Computed values

| Crystal | Functional | Remark | Result |
|---|---|---|---|
| amorphous Hf₀.₅₃La₀.₄₇O₁.₇₆₅ | r2SCAN+rVV10 | a learned potential made the glass | density (d) 7.709 g/cm^3; Young modulus 104.453 GPa; mean cation coordination number 6.495; mean bond length 2.302 Å; energy of formation -3.755 eV/atom |
| amorphous Hf50Al30Ta20 oxide | r2SCAN+rVV10 | a learned potential made the glass | density (d) 7.598 g/cm^3; Young modulus 136.202 GPa; mean cation coordination number 5.755; mean bond length 2.008 Å; energy of formation -3.433 eV/atom |
| amorphous Ti₀.₅₆Ge₀.₃₁Al₀.₀₇La₀.₀₆O₁.₉₃₅ | r2SCAN+rVV10 | a learned potential made the glass | density (d) 4.125 g/cm^3; Young modulus 94.230 GPa; mean cation coordination number 5.227; mean bond length 1.939 Å; energy of formation -2.818 eV/atom |
| amorphous Zr–Co (70 at.% Zr and 30 at.% Co) | r2SCAN | a learned potential made the glass | density (d) 7.088 g/cm^3; average CN 12.437; mean bond length 3.011 Å; energy of formation -0.050 eV/atom |
| amorphous Si72Ca16P6Ti6 oxide | r2SCAN+rVV10 | a learned potential made the glass | mass per unit volume 2.50 g/cm^3 |
| amorphous Si53Al41Ti6 oxynitride with 26% N | a learned potential | - | mass per unit volume 2.757 g/cm^3; atomic number density 80.455 atoms/nm³; mean cation coordination number 4.164 |
| amorphous Si₀.₁₅Se₀.₈₅ | a learned potential | - | mass per unit volume 3.644 g/cm^3; atomic number density 30.763 atoms/nm³; mean coordination number (MCN) 2.301 |
| amorphous Co₀.₇₅W₀.₀₅B₀.₂ | r2SCAN | a learned potential made the glass | mass per unit volume 9.23 g/cm^3 |
| Si-Ta-O glass (cation ratio Si:Ta = 91:9) | a learned potential | - | mass per unit volume 2.630 g/cm^3; atomic number density 64.663 atoms/nm³; mean cation coordination number 4.088 |
| amorphous Zr₀.₅₃La₀.₃₆Y₀.₁₁O₁.₇₆₅ | r2SCAN+rVV10 | a learned potential made the glass | density (d) 5.826 g/cm^3; Young modulus 120.622 GPa; mean cation coordination number 6.597; mean bond length 2.294 Å; energy of formation -3.735 eV/atom |
| amorphous Ge₀.₁₇Si₀.₁₄Sb₀.₀₅Te₀.₆₄ | r2SCAN+rVV10 | a learned potential made the glass | density (d) 5.005 g/cm^3; Young modulus 18.802 GPa; average CN 2.687; mean bond length 2.644 Å; energy of formation 0.030 eV/atom |
| amorphous Si₀.₅₃Zn₀.₃₆Zr₀.₁₁O₁.₆₄ | r2SCAN+rVV10 | a learned potential made the glass | density (d) 3.540 g/cm^3; Young modulus 78.379 GPa; mean cation coordination number 4.257; mean bond length 1.825 Å; energy of formation -2.645 eV/atom |